Relaxed structures from a DFT study of TaCl5 adsorbed on Al-terminated Al3Ta(110) precovered with 7.2 Cl per nm²

They can include metastable forms and reference structures, such as a clean host or a free molecule. Learned potentials proposed many of the starting structures, and made any amorphous part.

A slab (Al66Cl15Ta19, net moment 0.3 μB), relaxed in rev-vdW-DF2 with the first 48 atoms held:
100
Lattice="10.8783 0 0 -2.7196 12.8247 0 0 0 30" pbc="T T F"
Al 1.36 2.138 6
Al 4.079 2.138 6
Al 6.799 2.138 6
Al 9.518 2.138 6
Al -1.36 6.412 6
Al 1.36 6.412 6
Al 4.079 6.412 6
Al 6.799 6.412 6
Al -1.36 10.687 6
Al 1.36 10.687 6
Al 4.079 10.687 6
Al 6.799 10.687 6
Al 0 0 7.36
Ta 2.72 0 7.36
Al 5.439 0 7.36
Ta 8.159 0 7.36
Ta 0 4.275 7.36
Al 2.72 4.275 7.36
Ta 5.439 4.275 7.36
Al 8.159 4.275 7.36
Al 0 8.55 7.36
Ta 2.72 8.55 7.36
Al 5.439 8.55 7.36
Ta 8.159 8.55 7.36
Al 1.36 2.138 8.72
Al 4.079 2.138 8.72
Al 6.799 2.138 8.72
Al 9.518 2.138 8.72
Al -1.36 6.412 8.72
Al 1.36 6.412 8.72
Al 4.079 6.412 8.72
Al 6.799 6.412 8.72
Al -1.36 10.687 8.72
Al 1.36 10.687 8.72
Al 4.079 10.687 8.72
Al 6.799 10.687 8.72
Ta 0 0 10.079
Al 2.72 0 10.079
Ta 5.439 0 10.079
Al 8.159 0 10.079
Al 0 4.275 10.079
Ta 2.72 4.275 10.079
Al 5.439 4.275 10.079
Ta 8.159 4.275 10.079
Ta 0 8.55 10.079
Al 2.72 8.55 10.079
Ta 5.439 8.55 10.079
Al 8.159 8.55 10.079
Al 1.367 2.136 11.412
Al 9.507 2.147 11.428
Al -1.349 6.398 11.41
Al 1.383 6.405 11.45
Al 4.125 6.431 11.401
Al 6.829 6.414 11.428
Al 1.345 10.673 11.439
Al 4.082 10.693 11.385
Al 6.771 2.175 11.452
Al -1.383 10.644 11.457
Al 4.073 2.17 11.602
Al 6.8 10.667 11.579
Ta 0.022 4.273 12.721
Ta 2.758 8.546 12.732
Ta 8.197 8.471 12.748
Ta 8.131 0.026 12.778
Ta 5.486 4.362 12.751
Ta -0.023 12.79 12.774
Al 2.73 4.325 12.939
Al 8.178 4.29 12.907
Al 5.472 8.542 12.889
Al 8.15 12.812 12.932
Al 5.41 0.026 12.953
Al 0.032 8.499 12.976
Al 4.102 10.668 14.008
Al 1.387 2.171 14.076
Al 9.608 2.232 14.135
Al -1.298 6.365 14.117
Al 4.065 6.465 14.105
Al 1.448 10.602 14.145
Al 6.92 2.077 14.164
Al -1.232 10.74 14.155
Al 1.383 6.407 14.265
Al 6.817 6.401 14.257
Al 3.584 0.82 15.136
Cl 5.111 3.088 15.081
Cl 7.804 9.739 15.07
Al 6.41 12.011 15.08
Cl 8.269 2.586 16.042
Cl 0.098 10.129 16.033
Cl 8.43 6.117 16.086
Cl 5.172 6.837 16.076
Cl 2.117 2.245 16.288
Cl 1.421 6.277 16.444
Cl 4.83 10.649 16.424
Cl 4.846 0.125 16.741
Cl 7.633 12.644 16.738
Cl 2.884 8.949 18.375
Cl 6.807 9.055 18.545
Ta 4.794 9.999 18.978
Cl 4.736 12.233 19.314
Cl 4.716 9.409 21.174

A slab (Al66Cl15Ta19), relaxed in rev-vdW-DF2 with the first 48 atoms held:
100
Lattice="10.8783 0 0 -2.7196 12.8247 0 0 0 30" pbc="T T F"
Al 1.36 2.138 6
Al 4.079 2.138 6
Al 6.799 2.138 6
Al 9.518 2.138 6
Al -1.36 6.412 6
Al 1.36 6.412 6
Al 4.079 6.412 6
Al 6.799 6.412 6
Al -1.36 10.687 6
Al 1.36 10.687 6
Al 4.079 10.687 6
Al 6.799 10.687 6
Al 0 0 7.36
Ta 2.72 0 7.36
Al 5.439 0 7.36
Ta 8.159 0 7.36
Ta 0 4.275 7.36
Al 2.72 4.275 7.36
Ta 5.439 4.275 7.36
Al 8.159 4.275 7.36
Al 0 8.55 7.36
Ta 2.72 8.55 7.36
Al 5.439 8.55 7.36
Ta 8.159 8.55 7.36
Al 1.36 2.138 8.72
Al 4.079 2.138 8.72
Al 6.799 2.138 8.72
Al 9.518 2.138 8.72
Al -1.36 6.412 8.72
Al 1.36 6.412 8.72
Al 4.079 6.412 8.72
Al 6.799 6.412 8.72
Al -1.36 10.687 8.72
Al 1.36 10.687 8.72
Al 4.079 10.687 8.72
Al 6.799 10.687 8.72
Ta 0 0 10.079
Al 2.72 0 10.079
Ta 5.439 0 10.079
Al 8.159 0 10.079
Al 0 4.275 10.079
Ta 2.72 4.275 10.079
Al 5.439 4.275 10.079
Ta 8.159 4.275 10.079
Ta 0 8.55 10.079
Al 2.72 8.55 10.079
Ta 5.439 8.55 10.079
Al 8.159 8.55 10.079
Al 4.071 2.145 11.413
Al 6.81 2.145 11.413
Al -1.348 6.443 11.409
Al 1.36 6.412 11.406
Al 4.066 6.381 11.407
Al 6.798 6.412 11.422
Al -1.352 10.68 11.411
Al 6.788 10.68 11.412
Al 1.354 2.188 11.571
Al 9.524 2.197 11.582
Al 1.364 10.636 11.568
Al 4.073 10.628 11.578
Ta 0.005 4.406 12.704
Ta 2.712 8.421 12.702
Ta 8.149 8.554 12.739
Ta 2.721 -0.001 12.818
Ta 8.159 -0.001 12.819
Ta 5.449 4.273 12.77
Al 5.44 0.017 12.867
Al 2.706 4.286 12.914
Al 0.01 8.54 12.91
Al 5.426 8.54 12.946
Al 8.16 12.8 12.864
Al 8.173 4.289 12.964
Al 4.087 2.208 14.095
Al 6.801 2.198 14.091
Al 4.105 6.406 14.112
Al 6.791 6.428 14.134
Al 9.476 6.429 14.117
Al -1.372 10.605 14.091
Al 6.805 10.616 14.087
Al 1.346 6.417 14.22
Al 1.598 1.153 14.913
Al 9.296 1.159 14.908
Cl 0.011 3.013 14.898
Cl 2.717 9.808 14.899
Al 1.117 11.657 14.915
Al 4.318 11.661 14.917
Cl 2.955 6.106 16.09
Cl -0.341 6.759 16.109
Cl 3.015 2.319 16.288
Cl 7.894 2.322 16.295
Cl -0.313 10.477 16.28
Cl 5.743 10.494 16.293
Cl 0.009 0.337 16.482
Cl 6.816 7.057 16.541
Cl 2.717 12.477 16.487
Cl 5.488 4.25 17.621
Ta 6.215 6.085 18.734
Cl 4.867 7.903 18.994
Cl 8.423 6.2 19.253
Cl 5.637 5.239 20.794

A slab (Al66Cl15Ta19, net moment 0.4 μB), relaxed in rev-vdW-DF2 with the first 48 atoms held:
100
Lattice="10.8783 0 0 -2.7196 12.8247 0 0 0 30" pbc="T T F"
Al 1.36 2.138 6
Al 4.079 2.138 6
Al 6.799 2.138 6
Al 9.518 2.138 6
Al -1.36 6.412 6
Al 1.36 6.412 6
Al 4.079 6.412 6
Al 6.799 6.412 6
Al -1.36 10.687 6
Al 1.36 10.687 6
Al 4.079 10.687 6
Al 6.799 10.687 6
Al 0 0 7.36
Ta 2.72 0 7.36
Al 5.439 0 7.36
Ta 8.159 0 7.36
Ta 0 4.275 7.36
Al 2.72 4.275 7.36
Ta 5.439 4.275 7.36
Al 8.159 4.275 7.36
Al 0 8.55 7.36
Ta 2.72 8.55 7.36
Al 5.439 8.55 7.36
Ta 8.159 8.55 7.36
Al 1.36 2.138 8.72
Al 4.079 2.138 8.72
Al 6.799 2.138 8.72
Al 9.518 2.138 8.72
Al -1.36 6.412 8.72
Al 1.36 6.412 8.72
Al 4.079 6.412 8.72
Al 6.799 6.412 8.72
Al -1.36 10.687 8.72
Al 1.36 10.687 8.72
Al 4.079 10.687 8.72
Al 6.799 10.687 8.72
Ta 0 0 10.079
Al 2.72 0 10.079
Ta 5.439 0 10.079
Al 8.159 0 10.079
Al 0 4.275 10.079
Ta 2.72 4.275 10.079
Al 5.439 4.275 10.079
Ta 8.159 4.275 10.079
Ta 0 8.55 10.079
Al 2.72 8.55 10.079
Ta 5.439 8.55 10.079
Al 8.159 8.55 10.079
Al 1.369 2.147 11.415
Al 9.508 2.141 11.425
Al -1.35 6.393 11.447
Al 1.362 6.406 11.41
Al 4.097 6.435 11.432
Al 6.827 6.414 11.383
Al -1.393 10.65 11.444
Al 1.345 10.67 11.427
Al 4.089 10.678 11.394
Al 4.085 2.18 11.577
Al 6.792 2.182 11.572
Al 6.797 10.64 11.599
Ta 0.004 4.272 12.735
Ta 5.451 4.395 12.697
Ta 2.735 8.532 12.732
Ta 8.207 8.46 12.752
Ta -0.005 12.811 12.757
Ta 5.422 12.822 12.845
Al 8.158 4.266 12.899
Al 0.019 8.539 12.933
Al 5.458 8.486 12.928
Al -2.714 12.809 12.935
Al 2.703 12.803 12.868
Al 2.725 4.292 12.96
Al 4.096 10.613 14.026
Al 1.344 2.158 14.092
Al 9.53 2.217 14.115
Al 1.395 6.435 14.118
Al 6.803 6.357 14.088
Al 1.452 10.61 14.127
Al -1.215 10.757 14.139
Al 4.083 6.395 14.236
Al -1.325 6.371 14.28
Al 6.98 1.243 14.895
Cl 5.354 2.998 14.886
Al 3.762 1.046 14.95
Al 6.528 11.838 15.049
Cl 7.867 9.683 15.105
Cl 7.919 6.058 16.079
Cl 0.321 6.733 16.112
Cl 0.144 10.399 16.083
Cl 8.372 2.501 16.214
Cl 2.327 2.225 16.3
Cl 4.19 6.386 16.426
Cl 4.888 10.412 16.389
Cl 5.406 0.344 16.496
Cl 7.654 12.539 16.752
Cl 2.589 9.072 18.29
Cl 6.56 8.552 18.497
Ta 4.664 9.724 18.919
Cl 4.899 11.937 19.337
Cl 4.475 9.065 21.09

A slab (Al66Cl15Ta19), relaxed in rev-vdW-DF2 with the first 48 atoms held:
100
Lattice="10.8783 0 0 -2.7196 12.8247 0 0 0 30" pbc="T T F"
Al 1.36 2.138 6
Al 4.079 2.138 6
Al 6.799 2.138 6
Al 9.518 2.138 6
Al -1.36 6.412 6
Al 1.36 6.412 6
Al 4.079 6.412 6
Al 6.799 6.412 6
Al -1.36 10.687 6
Al 1.36 10.687 6
Al 4.079 10.687 6
Al 6.799 10.687 6
Al 0 0 7.36
Ta 2.72 0 7.36
Al 5.439 0 7.36
Ta 8.159 0 7.36
Ta 0 4.275 7.36
Al 2.72 4.275 7.36
Ta 5.439 4.275 7.36
Al 8.159 4.275 7.36
Al 0 8.55 7.36
Ta 2.72 8.55 7.36
Al 5.439 8.55 7.36
Ta 8.159 8.55 7.36
Al 1.36 2.138 8.72
Al 4.079 2.138 8.72
Al 6.799 2.138 8.72
Al 9.518 2.138 8.72
Al -1.36 6.412 8.72
Al 1.36 6.412 8.72
Al 4.079 6.412 8.72
Al 6.799 6.412 8.72
Al -1.36 10.687 8.72
Al 1.36 10.687 8.72
Al 4.079 10.687 8.72
Al 6.799 10.687 8.72
Ta 0 0 10.079
Al 2.72 0 10.079
Ta 5.439 0 10.079
Al 8.159 0 10.079
Al 0 4.275 10.079
Ta 2.72 4.275 10.079
Al 5.439 4.275 10.079
Ta 8.159 4.275 10.079
Ta 0 8.55 10.079
Al 2.72 8.55 10.079
Ta 5.439 8.55 10.079
Al 8.159 8.55 10.079
Al 4.071 2.154 11.422
Al 6.807 2.158 11.423
Al -1.351 6.428 11.418
Al 1.365 6.393 11.44
Al 4.071 6.398 11.402
Al -1.351 10.697 11.412
Al 6.792 10.695 11.415
Al 1.35 2.148 11.456
Al 9.52 2.154 11.458
Al 6.795 6.436 11.457
Al 4.087 10.643 11.578
Al 1.361 10.654 11.559
Ta 2.727 0.031 12.75
Ta 5.436 4.298 12.715
Ta 2.718 8.436 12.709
Ta 8.167 8.586 12.739
Ta 8.151 0.027 12.751
Ta -0.005 4.275 12.761
Al 5.441 0.028 12.854
Al 2.699 4.285 12.932
Al 0.013 8.566 12.925
Al -0.002 0.033 12.962
Al 8.165 4.304 12.997
Al 5.446 8.531 12.969
Al 4.113 2.201 14.112
Al 6.761 2.201 14.103
Al 4.118 6.378 14.111
Al 9.479 6.449 14.106
Al -1.351 10.701 14.088
Al 6.793 10.696 14.089
Al 1.392 2.136 14.277
Al 9.472 2.134 14.269
Al 1.351 6.433 14.28
Al 6.804 6.401 14.262
Cl 2.718 9.907 14.882
Al 1.091 11.809 14.944
Al 4.357 11.811 14.95
Cl -0.015 1.488 16.057
Cl 3.071 2.567 16.105
Cl 7.801 2.649 16.075
Cl 2.963 6.117 16.074
Cl -0.295 6.778 16.076
Cl -0.372 10.677 16.303
Cl 5.812 10.66 16.301
Cl 6.682 6.599 16.427
Cl 2.726 12.59 16.493
Cl 5.388 3.763 18.651
Cl 9.322 4.376 18.846
Cl 7.695 1.631 19.52
Ta 7.324 3.916 19.844
Cl 6.957 6.188 20.155
Cl 7.258 3.582 22.095

A slab (Al66Cl15Ta19, net moment 0.4 μB), relaxed in rev-vdW-DF2 with the first 48 atoms held:
100
Lattice="10.8783 0 0 -2.7196 12.8247 0 0 0 30" pbc="T T F"
Al 1.36 2.138 6
Al 4.079 2.138 6
Al 6.799 2.138 6
Al 9.518 2.138 6
Al -1.36 6.412 6
Al 1.36 6.412 6
Al 4.079 6.412 6
Al 6.799 6.412 6
Al -1.36 10.687 6
Al 1.36 10.687 6
Al 4.079 10.687 6
Al 6.799 10.687 6
Al 0 0 7.36
Ta 2.72 0 7.36
Al 5.439 0 7.36
Ta 8.159 0 7.36
Ta 0 4.275 7.36
Al 2.72 4.275 7.36
Ta 5.439 4.275 7.36
Al 8.159 4.275 7.36
Al 0 8.55 7.36
Ta 2.72 8.55 7.36
Al 5.439 8.55 7.36
Ta 8.159 8.55 7.36
Al 1.36 2.138 8.72
Al 4.079 2.138 8.72
Al 6.799 2.138 8.72
Al 9.518 2.138 8.72
Al -1.36 6.412 8.72
Al 1.36 6.412 8.72
Al 4.079 6.412 8.72
Al 6.799 6.412 8.72
Al -1.36 10.687 8.72
Al 1.36 10.687 8.72
Al 4.079 10.687 8.72
Al 6.799 10.687 8.72
Ta 0 0 10.079
Al 2.72 0 10.079
Ta 5.439 0 10.079
Al 8.159 0 10.079
Al 0 4.275 10.079
Ta 2.72 4.275 10.079
Al 5.439 4.275 10.079
Ta 8.159 4.275 10.079
Ta 0 8.55 10.079
Al 2.72 8.55 10.079
Ta 5.439 8.55 10.079
Al 8.159 8.55 10.079
Al 1.363 2.141 11.412
Al 9.509 2.136 11.422
Al 4.105 6.439 11.398
Al 6.82 6.42 11.413
Al 9.52 6.388 11.415
Al 1.345 10.666 11.435
Al 4.09 10.684 11.39
Al 1.372 6.398 11.452
Al -1.387 10.646 11.452
Al 4.076 2.187 11.581
Al 6.794 2.187 11.565
Al 6.804 10.653 11.582
Ta -0.002 4.258 12.733
Ta 5.446 4.404 12.701
Ta 2.751 8.534 12.733
Ta 8.142 0.002 12.843
Ta 8.201 8.466 12.752
Ta -0.008 12.808 12.761
Al 8.145 4.279 12.905
Al 5.474 8.52 12.888
Al -2.714 12.805 12.932
Al 2.699 12.801 12.869
Al 2.716 4.299 12.953
Al 0.033 8.512 12.99
Al 4.105 10.615 14.016
Al 1.345 2.163 14.091
Al 9.519 2.223 14.11
Al -1.308 6.364 14.117
Al 4.06 6.432 14.102
Al 1.458 10.599 14.14
Al -1.196 10.752 14.145
Al 6.814 6.374 14.242
Al 1.372 6.407 14.265
Al 6.972 1.242 14.893
Cl 5.343 3 14.88
Al 3.75 1.032 14.957
Cl 7.872 9.698 15.097
Al 6.523 11.855 15.058
Cl 8.452 6.081 16.093
Cl 5.195 6.803 16.067
Cl 0.181 10.319 16.099
Cl 8.352 2.502 16.215
Cl 2.326 2.236 16.294
Cl 1.465 6.261 16.442
Cl 4.927 10.503 16.422
Cl 5.391 0.348 16.498
Cl 7.708 12.578 16.717
Cl 2.944 8.927 18.449
Cl 6.888 8.937 18.571
Ta 4.896 9.934 18.998
Cl 4.881 12.183 19.279
Cl 4.835 9.408 21.212

A slab (Al66Cl10Ta18), relaxed in rev-vdW-DF2 with the first 48 atoms held:
94
Lattice="10.8783 0 0 -2.7196 12.8247 0 0 0 30" pbc="T T F"
Al 1.36 2.138 6
Al 4.079 2.138 6
Al 6.799 2.138 6
Al 9.518 2.138 6
Al -1.36 6.412 6
Al 1.36 6.412 6
Al 4.079 6.412 6
Al 6.799 6.412 6
Al -1.36 10.687 6
Al 1.36 10.687 6
Al 4.079 10.687 6
Al 6.799 10.687 6
Al 0 0 7.36
Ta 2.72 0 7.36
Al 5.439 0 7.36
Ta 8.159 0 7.36
Ta 0 4.275 7.36
Al 2.72 4.275 7.36
Ta 5.439 4.275 7.36
Al 8.159 4.275 7.36
Al 0 8.55 7.36
Ta 2.72 8.55 7.36
Al 5.439 8.55 7.36
Ta 8.159 8.55 7.36
Al 1.36 2.138 8.72
Al 4.079 2.138 8.72
Al 6.799 2.138 8.72
Al 9.518 2.138 8.72
Al -1.36 6.412 8.72
Al 1.36 6.412 8.72
Al 4.079 6.412 8.72
Al 6.799 6.412 8.72
Al -1.36 10.687 8.72
Al 1.36 10.687 8.72
Al 4.079 10.687 8.72
Al 6.799 10.687 8.72
Ta 0 0 10.079
Al 2.72 0 10.079
Ta 5.439 0 10.079
Al 8.159 0 10.079
Al 0 4.275 10.079
Ta 2.72 4.275 10.079
Al 5.439 4.275 10.079
Ta 8.159 4.275 10.079
Ta 0 8.55 10.079
Al 2.72 8.55 10.079
Ta 5.439 8.55 10.079
Al 8.159 8.55 10.079
Al 4.072 2.143 11.41
Al 6.812 2.142 11.41
Al -1.347 6.443 11.417
Al 1.36 6.412 11.408
Al 4.067 6.382 11.417
Al 6.799 6.412 11.402
Al -1.353 10.681 11.41
Al 6.785 10.683 11.41
Al 1.356 2.19 11.572
Al 9.528 2.195 11.578
Al 1.363 10.633 11.573
Al 4.068 10.63 11.577
Ta 0.006 4.405 12.707
Ta 2.711 8.419 12.708
Ta 2.719 0 12.821
Ta 8.158 0 12.825
Ta 5.454 4.265 12.762
Ta 8.143 8.56 12.761
Al 5.438 0.017 12.867
Al 2.709 4.292 12.913
Al 8.178 4.267 12.942
Al 0.008 8.531 12.915
Al 5.418 8.558 12.942
Al 8.158 12.807 12.867
Al 6.798 6.413 14.03
Al 4.083 2.21 14.094
Al 6.795 2.197 14.089
Al 4.124 6.417 14.136
Al 9.471 6.408 14.135
Al -1.364 10.614 14.094
Al 6.803 10.627 14.089
Al 1.358 6.41 14.229
Al 1.6 1.159 14.921
Al 9.282 1.173 14.918
Cl 0.01 3.014 14.901
Cl 2.709 9.812 14.9
Al 1.118 11.666 14.921
Al 4.316 11.651 14.917
Cl 3 6.052 16.102
Cl -0.313 6.761 16.111
Cl 3.04 2.331 16.286
Cl 7.849 2.367 16.283
Cl -0.319 10.492 16.285
Cl 5.749 10.456 16.281
Cl -0.004 0.351 16.49
Cl 2.725 12.473 16.49
